Simulation summary

r²SCAN run on Fe4Sc3Ge4 in Immm finished: states at the Fermi level per eV per atom of its element (Sc 3d) = 0.77, states at the Fermi level per eV per atom of its element (Fe 3d) = 0.95, states at the Fermi level per eV per atom of its element (Ge 4s) = 0.011, states at the Fermi level per eV per atom of its element (Ge 4p) = 0.16
r²SCAN run on IrCoY6 in Pmc21 finished: density = 6.07 g/cm³
r2SCAN with spin–orbit coupling run on InCuI4 in I-4 finished: valence split off energy = 0.41 eV, valence spin splitting = 0.00 meV, valence spin splitting coefficient α = 0.11 eV Å, conduction spin splitting = 0.00 meV, conduction spin splitting coefficient α = 0.18 eV Å
r²SCAN run on WMo2 in Fmmm finished: field gradient Vzz (W) = -2.87 ×10²¹ V/m², field gradient's asymmetry (W) = 0.98, field gradient Vzz (Mo) = -0.56 ×10²¹ V/m², field gradient's asymmetry (Mo) = 0.84, quadrupole coupling size (Mo) = 0.300 MHz, highest NQR line (Mo) = 0.082 MHz
r2SCAN+U run on PuAg2NaCl6 in R-3 finished: sizes of spin moments (with spin-orbit coupling, Pu) = 4.56 μB, net spin moment (with spin-orbit coupling) = 4.86 μB per formula unit
r²SCAN run on SrPdGe in P21/c finished: reflectance (450 nm) = 44 %, reflectance (550 nm) = 52 %, reflectance (633 nm) = 53 %, reflectance (650 nm) = 54 %
r2SCAN+U run on Tl2Cu(SeO4)2·6H2O in P21/c finished: net magnetic moment = 0.03 μB/atom
r2SCAN+rVV10 run on AuCsI2Cl in I4/mmm finished: computed least direct gap with spin-orbit coupling = 0.50 eV